DFT results

Within optB88-vdW//r²SCAN+rVV10, the reaction N-H* + RuCp2 → N-Ru(C5H5)* + CpH (RuCp2 = bis(cyclopentadienyl)ruthenium) on α-cristobalite SiO2(101) slab terminated with NH2 at 4.9 groups/nm² (1.63 nm² cell) (remark: not checked against measurements; the slab has a lower form; the surface is metastable, as it has a lower form) is found to have a reaction energy (from the separated reactants to the adsorbed products) of 0.78 eV, a reaction energy (from the separated reactants to the separated products) of 1.99 eV and a desorption energy of the gaseous product of 1.22 eV.

Within transition-state theory on optB88-vdW//r²SCAN+rVV10, MoCl5 adsorbed on a full inhibitor layer of octylphosphonic acid (bound by OctPO3H2 → PC8H18O3* + ½ H2; 5.0 per nm²) on clean TiN(100) (1.78 nm² cell, gas at 10 Pa) (remark: not checked against measurements; the adsorbed precursor is ionized, so this holds only at about one per cell; with estimated vibrations) is found to have a log10 of the equilibrium fractional coverage by the intact molecule, ignoring reactions (400 °C) of -5.4.

Within rev-vdW-DF2//r²SCAN+rVV10, the reaction O-[C5H13O2Si]* + MoO2Cl2 → O-MoO2Cl* + [C5H13O2Si]Cl at a full inhibitor layer of trimethoxy(propyl)silane (bound by Si(nPr)(OMe)3 + H* → SiC5H13O2* + CH4O; 2.0 per nm²) on model native oxide of W: a-WO3, 4.1 OH nm⁻² (1.46 nm² cell) (remark: not checked against measurements; an unconfirmed saddle; one patch of a glass that a learned potential made) is found to have a transition-state energy (relative to the separated reactants) of 1.17 eV and an activation barrier (from the adsorbed state) of 1.71 eV.

Within transition-state theory on rev-vdW-DF2//r²SCAN+rVV10, the reaction Hf(OtBu)4 → Hf(OtBu)3* + OtBu* (opening one of the surface's Si-N bonds; Hf(OtBu)4 = tetrakis(tert-butoxo)hafnium) on amorphous Si3N4 functionalized with fluorine at 4.3 atoms/nm² and NH at 4.3 groups/nm² (1.16 nm² cell, gas at 10 Pa) (remark: this method missed its lab check on sticking probabilities; a higher saddle may lie on the way; crowded by its periodic images; its edge-sharing tetrahedra may be unusually reactive; one patch of a glass that a learned potential made; the product can fall back, so it assumes a further step that takes 1 s; the slab has a lower form; with estimated vibrations) is found to have a log10 of the net rate per site in s⁻¹, ignoring competing reactions (150 °C) of -10.0, a log10 of the net rate per site in s⁻¹, ignoring competing reactions (250 °C) of -11.6, a log10 of the net rate per site in s⁻¹, ignoring competing reactions (350 °C) of -12.7 and a log10 of the net rate per site in s⁻¹, ignoring competing reactions (450 °C) of -13.5.

Within optB88-vdW//r²SCAN+rVV10, the reaction O-[C2H6ClSi]* + HfCl4 → O-HfCl3* + [C2H6ClSi]Cl at a full inhibitor layer of dichlorodimethylsilane (bound by SiMe2Cl2 + H* → SiC2H6Cl* + HCl; 3.3 per nm²) on amorphous HfO2 with 6.7 OH per nm² (1.19 nm² cell) (remark: not checked against measurements; one patch of a glass that a learned potential made) is found to have a reaction energy (from the separated reactants to the adsorbed products) of -0.21 eV and a reaction energy (from the separated reactants to the separated products) of 0.52 eV.

H2 adsorbed on a full inhibitor layer of 1,3-dimethylimidazol-2-ylidene (bound by IMe → C5H7N2* + ½ H2; 3.4 per nm²) on bare Cu(111) (1.48 nm² cell, gas at 10 Pa) was studied in transition-state theory on optB88-vdW//r²SCAN+rVV10 (remark: r2SCAN+rVV10 missed its lab check on layers' densities and losses), where its log10 of the equilibrium fractional coverage by the intact molecule, ignoring reactions (250 °C) equals -7.1.

Within transition-state theory on rev-vdW-DF2//r²SCAN+rVV10, H2 adsorbed on a full inhibitor layer of diethyl sulfide (bound by Et2S → C2H5S* + C2H5*; 2.5 per nm²) on bare Ru(0001) (1.57 nm² cell, gas at 10 Pa) (remark: r2SCAN+rVV10 missed its lab check on layers' densities and losses; a bond of the adsorbed molecule is much longer than in the gas; the reference surface relaxed to a lower form) is found to have a log10 of the equilibrium fractional coverage by the intact molecule, ignoring reactions (250 °C) of -5.9.

The reaction C8H17S* → C8H17* + S* at a full inhibitor layer of 1-octanethiol (bound by OctSH → C8H17S* + ½ H2; 6.1 per nm²) on bare W(110) (1.48 nm² cell) was studied in RPBE//r²SCAN+rVV10 (remark: r2SCAN+rVV10 missed its lab check on layers' densities and losses), where its activation barrier equals 0.73 eV.

Within transition-state theory on r²SCAN+rVV10, the reaction O-[C6H12BO2]* + MoO2Cl2 → O-MoO2Cl* + [C6H12BO2]Cl at a full inhibitor layer of pinacolborane (bound by HBpin + H* → BC6H12O2* + H2; 2.7 per nm²) on amorphous Al2O3 with 7.2×10¹⁴ OH/cm² (1.11 nm² cell, gas at 10 Pa) (remark: not checked against measurements; an unconfirmed saddle; one patch of a glass that a learned potential made; the slab has a lower form; with estimated vibrations) is found to have a Arrhenius activation energy of the reaction from the adsorbed state (400 °C) of 0.81 eV, a log10 of the prefactor of the reaction from the adsorbed state in s⁻¹ (400 °C) of 11.6, a log10 of the rate constant of the reaction from the adsorbed state in s⁻¹ (400 °C) of 5.5, a log10 of the reverse rate constant in s⁻¹ (400 °C) of 11.0 and a log10 of the reaction probability per collision (400 °C) of -7.5.

Within HSE06-D3(BJ)//r²SCAN+rVV10, the reaction MoO2Cl2 → MoO2Cl2* (between the inhibitors) at a full inhibitor layer of 3-hexyne (bound by hexyne + H* → C6H11*; 2.8 per nm²), less one molecule per cell, on wurtzite CoO(0001) with 5.7 bridging OH per nm² (a model of native cobalt oxide) (1.40 nm² cell) (remark: not checked against measurements; a lower path may exist; a surface atom is drawn up, over an unknown barrier; the reference layer relaxed to a lower form; the top may be a constrained point on the way into the layer) is found to have a transition-state energy (relative to the separated reactants) of -0.33 eV and an activation barrier (from the adsorbed state) of 1.73 eV.

The reaction Hf(NMe2)4 → Hf(NMe2)3* + NMe2* (Hf(NMe2)4 = tetrakis(dimethylamido)hafnium) at a full inhibitor layer of butanethiol (bound by BuSH → C4H9S* + H*; 4.4 per nm²) on clean NiSi(010) (Pnma setting, b the shortest axis) (1.13 nm² cell) was studied in optB88-vdW//r²SCAN+rVV10 (remark: not checked against measurements; crowded by its periodic images; from a constrained structure, not a true saddle; the slab has a lower form), where its activation barrier (from the adsorbed state) equals 4.53 eV.

The reaction N-H* + MoCl5 → N-MoCl4* + HCl on Si(100)-2×1 fully covered by H–Si–Si–NH2 dimers with the same orientation along the row (1.18 nm² cell, gas at 10 Pa) was studied in transition-state theory on optB88-vdW//r²SCAN+rVV10 (remark: r2SCAN+rVV10 missed its lab check on sticking probabilities; a higher saddle may lie on the way; other bonds change too; the adsorbed by-product has given its proton to another atom; the saddle covers only part of the step; the saddle may be that of another motion), where its log10 of the reverse rate constant in s⁻¹ (250 °C) equals 11.6.

The reaction Hf(NMe2)4 → Hf(NMe2)3* + NMe2* (Hf(NMe2)4 = tetrakis(dimethylamido)hafnium) at a full inhibitor layer of ethanol (bound by EtOH → C2H5O* + H*; 5.1 per nm²) on clean C54-TiSi2(001) (1.57 nm² cell, gas at 10 Pa) was studied in transition-state theory on optB88-vdW//r²SCAN+rVV10 (remark: not checked against measurements; from a constrained structure, not a true saddle; the inhibitors move aside, over an unknown barrier; the slab has a lower form; with estimated vibrations), where its log10 of the rate constant of the reaction from the adsorbed state in s⁻¹ (250 °C) equals -18.1.

Within transition-state theory on r²SCAN+rVV10, the reaction [C4H9S]* + Hf(NMe2)4 → NMe2* + [C4H9S]Hf(NMe2)3 (Hf(NMe2)4 = tetrakis(dimethylamido)hafnium) at a full inhibitor layer of butanethiol (bound by BuSH → C4H9S* + ½ H2; 7.0 per nm²), less one molecule per cell, on bare rhodium(111) (0.99 nm² cell, gas at 10 Pa) (remark: not checked against measurements; a surface atom is drawn up, over an unknown barrier; an inhibitor lifts off the surface, over an unknown barrier; from a constrained structure, not a true saddle; r2SCAN+rVV10's magnetism here may be an artefact; the final products' energy is unknown; the reference layer relaxed to a lower form; with estimated vibrations) is found to have a log10 of the net rate per site in s⁻¹, ignoring competing reactions (150 °C) of -44.1, a log10 of the net rate per site in s⁻¹, ignoring competing reactions (250 °C) of -37.0 and a log10 of the net rate per site in s⁻¹, ignoring competing reactions (350 °C) of -32.1.

The reaction [C4H9S]* + MoCl5 → Cl* + [C4H9S]MoCl4 at a full inhibitor layer of butanethiol (bound by BuSH → C4H9S* + H*; 3.6 per nm²) on bare CoSi2(111), ending in a Si-Co-Si trilayer (1.10 nm² cell, gas at 10 Pa) was studied in transition-state theory on r²SCAN+rVV10 (remark: not checked against measurements; each molecule is taken to wait as the bound ion; with estimated vibrations), where its log10 of the reaction probability per collision (400 °C) equals -6.5.

The reaction [C4H9S]* + Si(OH)(OtBu)3 → OH* + [C4H9S]Si(OtBu)3 (Si(OH)(OtBu)3 = tris(tert-butoxy)(hydroxy)silane) at a full inhibitor layer of butanethiol (bound by BuSH → C4H9S* + ½ H2; 5.9 per nm²), less one molecule per cell, on bare molybdenum(110) (1.54 nm² cell, gas at 10 Pa) was studied in transition-state theory on optB88-vdW//r²SCAN+rVV10 (remark: not checked against measurements; a surface atom is drawn up, over an unknown barrier; from a constrained structure, not a true saddle; the final products' energy is unknown; with estimated vibrations), where its log10 of the net rate per site in s⁻¹, ignoring competing reactions (150 °C) equals -80.6, its log10 of the net rate per site in s⁻¹, ignoring competing reactions (250 °C) equals -65.9 and its log10 of the net rate per site in s⁻¹, ignoring competing reactions (350 °C) equals -55.9.